Task: estimate the HSE06 result for Ta2W4C3N3 in P3m1, no. 156.
Answer: density of states within about 0.4 eV of the Fermi level 0.153 states/eV per atom, shear modulus (Hill average) 264.7 GPa, Young's modulus (Hill average) 648.8 GPa, elastic constant C11 732.9 GPa, elastic constant C12 226.7 GPa and elastic constant C13 179.1 GPa

Task: estimate the PBEsol result for Co2Ni9As in P4/mmm, no. 123 (-1.6% (001) biaxial strain).
Answer: strain normal to the (001) plane 1.841 %

Q: What does PET-OMat-S (machine-learned potential) give for SrVF6 in Fm-3m (on the lattice of SrMoF6)?
A: The longitudinal speed of sound in a polycrystal is 4.550 km/s, the transverse speed of sound in a polycrystal is 2.418 km/s and the elastic Debye temperature is 288.7 K.

Task: estimate the EAM (force field) result for Pd2Cu3Au3 in P2/m, no. 10.
Answer: volume 14.7 Å³/atom

Q: What does HSE06 give for CdHfSiO5 in C2/c?
A: The formation energy is -2.81 eV/atom.

Task: estimate the LDA result for Ga4Te2SeS in Pm, no. 6 (under uniaxial strain of +2% in the [010] direction, other dimensions fixed).
Answer: calculated smallest direct gap 0.230 eV

Q: What does PBEsol+DMFT give for Zr3IrCo2 in P-3m1, no. 164?
A: The largest lasting moment of a d shell in the paramagnet is 0.780 μB, the largest instantaneous moment of a d shell is 1.554 μB and the mass enhancement of the quasiparticles is 1.806.

Task: estimate the r²SCAN result for TaNb4Ru5 in P2/m, no. 10 (pressurized to 2.5 GPa).
Answer: longest distance from Ta to its first shell of neighbours 2.657 Å and change in volume -0.981 %